Simulation summary

Compound	Space group	Method	Remark	Enthalpy of mixing ΔH$_{mix}$ from the P63mc end members BeO and BeTe [meV/atom]
Be$_2$OTe	Cm	LDA	doubtful: the cell and its end members may not have kept one structure	342.8